MACE-MPA-0 (machine-learned potential) gives GaRbGeBr₅Cl (P1, no. 1) a volume of 36.0 Å³/atom.

DFT (r2SCAN) predicts that In₂Au₂MgSr (P-3m1, no. 164) has a volume of 24.3 Å³/atom.

DFT-PBEsol predicts that Ba₃O₂Se (P-3m1, no. 164) has a volume of 24.7 Å³/atom.

r²SCAN+SOC gives Co2PdSn4 (R-3m) (+1.5% biaxial strain in the (0001) plane) a volume of 19.1 Å³/atom.